Computed values

Calculations on an added Ge atom in a-In₂O₃ (total charge +4, EF halfway between the band edges, sample mean over cells with the metal at each cell's lowest-energy site) with HSE06 on r2SCAN geometries (remark: not checked against measurements; a learned potential made the glass) yield a solution energy (against a free Ge atom) of -9.44 eV.